1. amorphous Ta2O5, reaction Ta-O + CH3OH → Ta-OCH3 + H-O of one molecule with one Ta-O bond, at one 1.9 Å bond picked for a low transition state, with the attacked Ta bonded to 6 O, and the leaving O to 2 Ta at an angle of 130° to the bond: PBE0-D3(BJ) on r2SCAN+rVV10 geometries (remark: a learned potential made the glass; the attacked bond doesn't fully break) calculated Γ-point band gap of the cell at the transition state 5.50 eV, calculated supercell band gap at Γ in the product state 5.32 eV